Computed values

| Formula | Space group | Theory | Density [g/cm³] | Energy above competing phases [meV/atom] | Cohesive energy [eV/atom] | States at Fermi level [per eV per atom] |
|---|---|---|---|---|---|---|
| Ba4Cu2S3 | P-3m1, No. 164 | PBE | 4.65 | 41 | 4.04 | 0.19 |